DFT results

formula & symmetry & functional & remark & bulk modulus B_0 [GPa] \\
\hline
HfTi2Zn & P4/mmm & PET-MAD-S 1.6 (machine-learned potential) & doubtful: it relaxed to a cell whose proportions differ from the given one's by over 8% & 99 \\
Sr3SSe2 & P-3m1 & PET-OMAD-S (machine-learned potential) & - & 48 \\
LuTi2InC & P4/mmm & DFT (PBEsol) & - & 131 \\
MgPd2Ga & Cmcm & PET-OMat-S (machine-learned potential) & - & 115 \\
BGa3Al4N8 & P3m1 & PET-MAD-S 1.6 (machine-learned potential) & - & 204 \\
V2CSe2 & R-3m & rVV10 & - & 67 \\
CaAg2SiSe2S2 & C2 & MACE-MPA-0 (machine-learned potential) & - & 33 \\
In2Al2GaN4As & Imm2 & SevenNet-l3i5 (machine-learned potential) & - & 113 \\
WSi5C6 & P3m1 & DFT (PBEsol) & - & 228 \\
MgBe2ZnSe2S2 & P2 & PBEsol+U & - & 73 \\
SrZnO2 & P3121 & SevenNet-l3i5 (machine-learned potential) & - & 90 \\
BiNbO4 & P2/c & SevenNet-0+D3(BJ) (machine-learned potential) & - & 110 \\
L12 Ni3Pd & - & DFT-LDA & - & 240 \\
Au10SnGe & P-1 & DFT (PBEsol) & - & 147 \\
BaZn2AlGe & Imm2 & DFT (PBEsol) & - & 59 \\
In2Al3P5 & I-4m2 & DFT (PBEsol) & - & 79 \\
MgCd2S3 & Immm & r2SCAN meta-GGA & - & 82 \\
Sc2HfO5 & Cmcm & PET-MAD-S 1.6 (machine-learned potential) & - & 163 \\
CuNiSn & P4/nmm & MACE-MPA-0 (machine-learned potential) & - & 99 \\
Ra4TeSeF4 & Cmmm & PET-MAD-S 1.6 (machine-learned potential) & - & 29 \\
Sr2Zn2Sb2O & P63/mmc & PET-OMAD-S (machine-learned potential) & - & 53 \\
Cd4HgSeTe4 & I-4m2 & HISS & - & 46 \\
La2PdGa & Amm2 & SevenNet-l3i5 (machine-learned potential) & doubtful: it relaxed to a cell whose proportions differ from the given one's by over 8% & 52 \\
Ti2N2O & I4/mmm & r2SCAN meta-GGA & - & 181 \\
Mg3Zn3HfO8 & C2/m & SevenNet-l3i5 (machine-learned potential) & - & 133 \\
SrLaAg2Ga2 & P-3m1 & HSE06 hybrid DFT & doubtful: it relaxed to a cell whose proportions differ from the given one's by over 8% & 45 \\
Li2In2Se3Te & C2 & DFT (PBEsol) & - & 31 \\
Sb2Se2ICl & C2/m & rVV10 & - & 27 \\
CsLiCdF6 & P312 & DFT (PBEsol) & - & 23 \\
Cd3Sn3BiAs2Sb3 & Cm & DFT (PBEsol) & - & 42 \\
Rh3Ni2 & C2/m & PET-OMat-S (machine-learned potential) & - & 220 \\
InHHfF6 & P1 & HSE06 hybrid DFT & - & 5 \\